Li2SrGa2 (I4/mmm) / PBEsol (remark: without LO-TO splitting) / highest-frequency Γ mode without LO–TO splitting: 353 cm-1
MgCl2 (P42/mnm) / PBEsol / density ρ: 2.446 g/cm^3 / avg. NN distance rNN: 2.477 Å / a: 5.911 Å / c lattice constant: 3.700 Å / average nearest-neighbor distance at the 3-coordinate Cl site: 2.495 Å; vs experiment: MgCl2 (R-3m): density 2.3 g/cm³ (298 K)
InBN2 (Pmma) / rev-vdW-DF2 / formation energy: -0.02 eV atom⁻¹
NiPtF6 (R-3) / HSEsol / net magnetization: 0.25 μ_B/atom; vs experiment: saturation moment per atom 0.136 μB (LiSbF6 type, 4.2 K, magnetization vs 1/H)
ordered W0.5Mo0.5N (Imm2), (010) in-plane biaxial strain of -1.6% / r2SCAN / computed energy gap: 0.00 eV
CsNiCl3 (P63/mmc), +2.4% uniaxial deformation along [0001] / MACE-MPA-0+D3(BJ) (machine-learned potential) / E_strain: 2.394 meV/atom / uniaxial stress (+ tensile, − compressive): 1.200 GPa
MgI2 (R-3m) / HSE06@PBE / computed energy gap: 4.17 eV
ordered CaZr0.5Ti0.5O3 (P4/mmm), lattice fixed to that of Sr2ZrTiO6 / PBEsol / avg. NN distance rNN: 2.124 Å / average nearest-neighbor distance at the 12-coordinate Ca site: 2.847 Å